Sb<sub>Se</sub> in a sheet of Nb<sub>2</sub>WS<sub>4</sub>Se<sub>2</sub> (1-in-8 replacement) was studied in HSE06 hybrid DFT, where its density of states within about 0.4 eV of the Fermi level equals 0.324 states/eV per atom.
Within r2SCAN meta-GGA, a (11-20)-oriented surface of YScCSe in R3m, #160 (5.4 Å thick film) is found to have an ionization energy of 3.6 eV.
Within r2SCAN meta-GGA, v<sub>Zr</sub><sup>×</sup> in zirconium niobium nickel phosphide (ZrNbNiP) in P2<sub>1</sub>/m, #11 (32-site supercell) is found to have a mean outward shift of the defect site's first shell of neighbours of -0.026 Å and a largest shift of a host atom of 0.136 Å.
the Sr-Rh-Zn compound SrRh<sub>2</sub>Zn<sub>2</sub> in Fmmm, #69 was studied in HISS, where its density of states within about 0.4 eV of the Fermi level equals 0.313 states/eV per atom.
Fe<sub>Ni</sub> in nickel(II) stannate in R3c, #161 (1-in-8 replacement) was studied in r2SCAN meta-GGA, where its lattice constant a equals 5.230 Å, its lattice constant c equals 14.03 Å, its mean distance from the doped site to its 6 nearest neighbours equals 2.107 Å and its change in volume per atom equals 0.717 %.
Within rMS-RPBEl, P<sub>S</sub> in niobium sulfide (Nb<sub>5</sub>S<sub>4</sub>) in I4/m, #87 (1-in-12 replacement) (remark: doubtful: it includes the strain energy of another functional's geometry) is found to have a substitution energy of -0.1 eV.
Within GGA-PBEsol, a (100)-oriented surface of Ni-Cu-Al compound Ni<sub>2</sub>CuAl in I4/mmm, #139 (7.4 Å thick film) is found to have a density of states within about 0.2 eV of the Fermi level of 0.553 states/eV per atom.
Ga3Al3N5Sb in P3m1 was studied in HSE06 hybrid DFT, where its density of states within about 0.4 eV of the Fermi level equals 0.065 states/eV per atom.
A (11-20)-oriented surface of hafnium zirconium titanium nitride (HfZrTi<sub>2</sub>N<sub>4</sub>) in R-3m, #166 (6.2 Å thick film) was studied in BLYP, where its density of states within about 0.2 eV of the Fermi level equals 0.564 states/eV per atom.
A (010) film of LaPTe (about 8 Å thick (on the ordered crystal's own axes)) was studied in SCAN+rVV10, where its ionization energy equals 4.4 eV.
A (0001)-oriented surface of Pd-Ni compound Pd<sub>3</sub>Ni in P6<sub>3</sub>/mmc, #194 (8.8 Å thick film) was studied in GGA-PBEsol, where its work function equals 5.3 eV.
Within r2SCAN meta-GGA, a (010)-oriented surface of calcium silver copper nitride (Ca<sub>4</sub>AgCuN<sub>2</sub>) in Amm2, #38 (3.5 Å thick film) is found to have an ionization energy of 2.6 eV.